Calculated properties

- Nb self-diffusion along the Σ5 (210)[001] symmetric tilt grain boundary in bcc Nb: DFT-PBEsol (remark: the same calculation in r2SCAN missed its lab check; may depend on the cell's width) self-interstitial migration barrier along [1-20] (Nb) 1.73 eV